Simulation summary

According to PBE0-D3(BJ)//ωB97X-D3(BJ), the gas-phase reaction PtH2F4 + H2 → PtH3F3 + HF (remark: the same calculation in ωB97M-V missed its lab check on transition metals' reaction enthalpies; a species has a lower, rearranged form; strong spin-orbit coupling is left out) has an enthalpy of reaction at 298 K of 208.5 kJ mol⁻¹.

According to HSE06, Ir on Mg's site in MgZnO2 (Pmc21) (an ordered alloy) (remark: spin-orbit coupling matters here, and is left out; less sure for a partly filled d or f shell; the host's gap may be too narrow) has a transition level ε(2+/3+) measured from the VBM of 1.14 eV, a transition level ε(2+/3+) measured down from the CBM of 2.72 eV, a transition level ε(+/2+) measured from the VBM of 1.71 eV, a transition level ε(+/2+) measured down from the CBM of 2.16 eV, a transition level ε(0/+) measured from the VBM of 2.68 eV and a transition level ε(0/+) measured down from the CBM of 1.19 eV.

According to HSE06 on r2SCAN geometries, a Zn atom (bonded to 4 O; 3.40 Å from the defect) at interstitial H (charge +1; as a hydroxyl; nearest metals Ga at 2.4 Å, In at 2.6 Å, Zn at 2.7 Å, Ga at 2.9 Å and Zn at 3.4 Å) in low-density non-crystalline InGaZnO4 (mass density 5.24 g/cm³) (remark: such values missed their lab check; a learned potential made the glass) has a ⁶⁷Zn quadrupole coupling C_Q (eQV_zz/h) of 19.9 MHz.

According to RPBE//rev-vdW-DF2, dissociation of adsorbed Si3H8 into SiH3SiHSiH3* and H* on Si-terminated MoSi2(112) (tetragonal phase) bearing 4.0 N(CH3)2 per nm² (1.24 nm² cell) has a reverse activation barrier from the separately adsorbed products of 1.28 eV, a transition-state energy referenced to the vapour-phase reactant of 2.66 eV and an ETS(covered) − ETS(clean), both relative to the gas phase of 1.95 eV.

According to HSE06 on r2SCAN geometries, an In atom (bonded to 6 O; 3.10 Å from the defect) at interstitial H (charge -1; as a hydroxyl; nearest metals Ga at 2.3 Å, Ga at 2.4 Å, In at 2.8 Å, In at 3.0 Å and In at 3.1 Å) in a-InGaO (In:Ga = 3:1) (remark: such values missed their lab check, which had only other elements; a learned potential made the glass; it may ionize in a larger cell; metals trap two of the electrons, and in HSE06 such forms are almost never as stable as charge +1) has a C_Q(¹¹⁵In) of 99 MHz.

According to r2SCAN+rVV10//rev-vdW-DF2, the reaction CH2NH* → CHNH* + H* on Al/Cu-terminated θ-CuAl2(101) (remark: not checked against measurements) has an energy of reaction with all species adsorbed separately of 0.26 eV.

At the rev-vdW-DF2 level, the reaction MoO2I* → MoOI* + O* on Si-terminated Mo5Si3(110) (remark: this method missed its lab check; the saddle has no imaginary mode on a rigid slab) shows a forward barrier Ea,fwd, referenced to the adsorbed reactant of 0.48 eV.

According to rev-vdW-DF2 on r2SCAN+rVV10 geometries, a single CO molecule on free-standing graphene with a 6-atom ring vacancy (remark: r2SCAN+rVV10 missed its lab check on the few such cases measured; one such state, which may not be the lowest) has an energy of the dissociatively chemisorbed state relative to the isolated molecule and sheet of -4.92 eV.

According to HSE06 + one-dimensional multiphonon theory, S_N in AlN (net spin 0 μB at charge +1 and 1 μB at charge 0) (remark: from an extrapolated curve; other routes probably dominate; such values missed their lab check badly, and real capture can be far faster) has an electron-capture cross section of the +1 charge state at 300 K, direct multiphonon process of 3.3e-15 cm², an electron-capture cross section of the +1 charge state at 150 K, direct multiphonon process of 9.6e-16 cm², an electron-capture cross section of the +1 charge state at 450 K, direct multiphonon process of 8.5e-15 cm², a Cn (300 K, direct multiphonon capture, defect charge q = +1 before capture) of 7.1e-08 cm³/s and an Eσ for electron capture near 300 K, initial charge state q = +1 of 0.06 eV.

According to HSE06 on r2SCAN geometries, InAlP2 (space group P-4m2) in which Sn replaces 6.25% of the Al atoms (6.8×10²⁰ cm⁻³) (ordered alloy, periodic array of neutral dopants, at the undoped r2SCAN lattice, no spin-orbit coupling) (remark: not checked against measurements) has a VBM shift upon doping, with host-core alignment of -0.023 eV, a fraction of spectral weight preserved at the valence band edge of 99 %, a VBM weight on Sn of 0.6 %, a minority-spin VBM minus majority-spin VBM of 0.018 eV, a conduction-band shift ΔEc relative to the undoped crystal, aligned at the host cores of -0.031 eV and a fraction of spectral weight preserved at the conduction band edge of 99 %.

According to r2SCAN+rVV10, a near-interface W vacancy in the amorphous HfO2/monolayer WS2 stack (3.1 Å into the monolayer WS2 from interface 2, at a site bonded to 6 S) (remark: one site in one model; includes a wider rearrangement of the stack; the carrier is trapped on other atoms nearby; not converged with the cell's size; the same calculation in HSE06 missed its lab check) has an effective correlation energy U for defect charge q = +2 of 0.35 eV.

At the detailed balance with unit sticking on rev-vdW-DF2 level, cyclo[C(CH2)CHCHCHCH] adsorbed on Ir(100) (remark: this method missed its lab check on binding energies) shows a base-10 logarithm of the desorption rate constant in s⁻¹ at 200 °C of -26.9, a base-10 logarithm of the desorption rate constant in s⁻¹ at 300 °C of -18.9 and a base-10 logarithm of the desorption rate constant in s⁻¹ at 400 °C of -13.3.